{"compound": "(La₂O₃)₀.₄₀₈(ZrO₂)₀.₅₉₂ glass", "method": "r2SCAN+rVV10", "remark": "a learned potential made the glass; this method failed its lab check; its conductivities tend to be low", "κAF at 300 K [W/m·K]": 0.771, "thermal diffusivity coefficient at 300 K [mm²/s]": 0.346}
{"compound": "amorphous Ta53Ti28Nb11Si8 oxide", "method": "r2SCAN+rVV10", "remark": "a learned potential made the glass; this method failed its lab check; its conductivities tend to be low", "κAF at 300 K [W/m·K]": 0.770, "thermal diffusivity coefficient at 300 K [mm²/s]": 0.340}
{"compound": "amorphous Hf87Zr13 oxynitride with 6% N", "method": "r2SCAN+rVV10", "remark": "a learned potential made the glass; this method failed its lab check; its conductivities tend to be low", "κAF at 300 K [W/m·K]": 0.836, "thermal diffusivity coefficient at 300 K [mm²/s]": 0.334}
{"compound": "Al₀.₅₂Hf₀.₃₈Si₀.₁O₀.₇N₀.₇ glass", "method": "r2SCAN+rVV10", "remark": "a learned potential made the glass; this method failed its lab check; its conductivities tend to be low", "κAF at 300 K [W/m·K]": 0.838, "thermal diffusivity coefficient at 300 K [mm²/s]": 0.354}
{"compound": "Ge₂₈Se₁₆S₅₆ glass (at.%)", "method": "r2SCAN+rVV10", "remark": "a learned potential made the glass; this method failed its lab check; its conductivities tend to be low", "κAF at 300 K [W/m·K]": 0.168, "thermal diffusivity coefficient at 300 K [mm²/s]": 0.134}
{"compound": "amorphous Ga85Si15 oxide", "method": "r2SCAN+rVV10", "remark": "a learned potential made the glass; this method failed its lab check; its conductivities tend to be low", "κAF at 300 K [W/m·K]": 0.843, "thermal diffusivity coefficient at 300 K [mm²/s]": 0.341}
{"compound": "Ge₄₄Te₅₀Se₆ glass (at.%)", "method": "r2SCAN+rVV10", "remark": "a learned potential made the glass; this method failed its lab check; its conductivities tend to be low", "κAF at 300 K [W/m·K]": 0.161, "thermal diffusivity coefficient at 300 K [mm²/s]": 0.123}
{"compound": "(HfO₂)₀.₇₀₁(Ta₂O₅)₀.₂₉₉ glass", "method": "r2SCAN+rVV10", "remark": "a learned potential made the glass; this method failed its lab check; its conductivities tend to be low", "κAF at 300 K [W/m·K]": 0.797, "thermal diffusivity coefficient at 300 K [mm²/s]": 0.324}
{"compound": "O₆₆.₆₇Te₃₃.₃₃ glass", "method": "r2SCAN+rVV10", "remark": "a learned potential made the glass; this method failed its lab check; its conductivities tend to be low", "κAF at 300 K [W/m·K]": 0.529, "thermal diffusivity coefficient at 300 K [mm²/s]": 0.254}
{"compound": "(SiO₂)₀.₆₂(BaO)₀.₃₈ glass", "method": "r2SCAN+rVV10", "remark": "a learned potential made the glass; this method failed its lab check; its conductivities tend to be low", "κAF at 300 K [W/m·K]": 0.522, "thermal diffusivity coefficient at 300 K [mm²/s]": 0.293}
{"compound": "TiO₂–Nb₂O₅ glass (94.2 mol% TiO₂, 5.8 mol% Nb₂O₅)", "method": "r2SCAN+rVV10", "remark": "a learned potential made the glass; this method failed its lab check; its conductivities tend to be low", "κAF at 300 K [W/m·K]": 1.14, "thermal diffusivity coefficient at 300 K [mm²/s]": 0.440}
{"compound": "ZrO₀.₈N₀.₈ glass", "method": "r2SCAN+rVV10", "remark": "a learned potential made the glass; this method failed its lab check; its conductivities tend to be low", "κAF at 300 K [W/m·K]": 0.998, "thermal diffusivity coefficient at 300 K [mm²/s]": 0.420}